Simulation summary

Compound	Symmetry	System	Theory	Substitutional energy [eV]
ordered Sc₂In₀.₅Ga₀.₅N	P6̄m2, no. 187	sulfur-on-nitrogen substitution, 1 of 8 replaced	r²SCAN	0.71